Computed values

## copper (Cu) (space group Fm3̄m), atomic Se_ads on the (111) face, Se at the A-type step, bound to 2 step-edge, 2 step-foot and 1 terrace Cu atoms, unreconstructed vicinal (557) surface, terrace width 12.4 Å, one Se per 7.6 Å of step length
DFT (PBEsol) results
remark: not checked against measurements
energy relative to its best terrace site: -0.54 eV

## Zr at the coincidence interface of Mo(110) with Al-terminated α-Al2O3(0001), one solute atom per 0.77 nm², matched at 11:4 surface cells, rotated by 7.1°, Al2O3 strained by 2.4% and -3.9%
DFT (r2SCAN) results
remark: not checked against measurements; an idealized interface, with no sites tried inside the Al2O3; the cell's two interfaces act on each other across the thin layer
free-surface segregation energy from a substitutional site in bulk Mo (negative if bound) (solute on the Mo fracture surface): -1.20 eV

## amorphous Al₂O₃ film between (0001)-oriented ruthenium electrodes, O atom (bonded to 3 Al at 1.78 to 1.97 Å and 1 Ru at 2.22 Å; 2.2 Å into the amorphous Al2O3 from the electrode's outer plane) in a stack
LAK ΔSCF on r2SCAN geometries results
remark: atoms' shifts narrowly missed their lab check; one small model of the interface; the stack has a lower, rebuilt form; the shift's zero is unsure by a few tenths of an eV
core-level O 1s binding-energy shift (relative to the mean line 3 to 5.5 Å from the metal in the amorphous Al2O3): -0.38 eV

## GaN with dual cation substitution by Mg (4.17%) and Zr (4.17%) in the layered-hexagonal (h-BN-type) phase, layers held planar, stress-free, Ga₄₄Mg₂Zr₂N₄₈ SQS supercell, one configuration
DFT (r2SCAN) results
remark: not checked against measurements
energy relative to the wurtzite phase: 421.2 meV per formula unit